Simulation summary

Formula; Method; Remark; Activation barrier relative to the adsorbed reactant [eV]
*CH2C → *CHC + *H on t-MoSi2(112) (tetragonal phase, Si-terminated); rev-vdW-DF2; "this method missed its lab check; the surface itself rearranges"; 1.50
surface reaction CHCHO_ads → C2H2_ads + O_ads on single-crystal Ru(10-11); rev-vdW-DF2; this method missed its lab check; 0.54